Calculated properties

Compound; Symmetry; System; Functional; Remark; Result
CrFeZnAl; P4mm; -; GGA-PBE; -; "lattice constant a 3.074 Å; lattice constant c 5.665 Å; density 6.213 g/cm³; mean distance to the nearest neighbour 2.568 Å"
tetragonal SrSnO₃; #140; -; GGA-PBE; doubtful; lattice constant c 8.340 Å
Ru2RhNi; P3m1; -; GGA-PBE; -; resistivity times mean free path, ρλ (along c) 6.099 10⁻¹⁶ Ω m²
CuZnO2; Cm; -; MACE-MPA-0 (machine-learned potential); -; lowest optical phonon at the zone centre (negative if imaginary) 65.27 cm⁻¹
TaVSe₅; #107; -; WC; -; "density of states within about 0.2 eV of the Fermi level 0.663 states/eV per atom; largest spin moment on one atom 0.001 μB"
RuNbO₄; #65; biaxially strained by -1.2% in the (001) plane; GGA-PBE; -; "density of states within about 0.2 eV of the Fermi level 0.686 states/eV per atom; spin polarisation near the Fermi level -45.61 %; largest spin moment on one atom 0.649 μB; energy relative to the unstrained cell 3.169 meV/atom; mean in-plane stress, positive in tension -1.763 GPa"
HfZrNb₂O₈; #10; -; GGA-PBE; -; mean distance from the Nb site to its 8 nearest neighbours 2.173 Å
WAsBr; -; atomically thin sheet, +2% equibiaxial in-plane strain; r²SCAN; doubtful; electron affinity 5.11 eV